## PuRh3 in Pm-3m
PBEsol results
energy of formation: -0.21 eV/atom
measured: formation enthalpy -198 kJ/mol (298 K, Knudsen effusion mass spectrometry)

## hexagonal Pd7Pt2 in #189, (10-10) face, 13.1 Å film
r2SCAN+SOC results
density of states within about 0.2 eV of the Fermi level: 1.805 states/eV per atom

## AlTi4N3 MAX phase, nitrogen-site bromine (site 2 of 2), 16.7% Br
r2SCAN results
lattice constant a: 3.029 Å
lattice constant c: 24.91 Å
mean distance from the doped site to its 6 nearest neighbours: 2.786 Å
change in volume per atom: 9.956 %

## tetragonal SrTe3 in #113, (100) face, 3.9 Å film
HSE06+BSE results
binding energy of the lowest direct exciton: 0.719 eV
energy of the lowest bright exciton: 1.391 eV